{"compound": "interstitial H at the Σ5 (310)[001] symmetric tilt grain boundary in fluorite CoSi2", "system": "one impurity atom per 0.89 nm²", "method": "r2SCAN", "remark": "not checked against measurements", "segregation energy from an interstitial site in bulk CoSi2 (negative if bound) (most stable site) [eV]": -0.84}